Formula & Space group & Method & Elastic constant C33 [GPa] & Elastic constant C44 [GPa] & Elastic constant C66 [GPa] & lab value \\
\hline
Ca₃Al₂Si₃O₁₂ & Ia-3d, no. 230 & AM05 & 300 & 96.5 & 96.5 & C44 102.9 GPa (grossular garnet, single crystal, 300 K) \\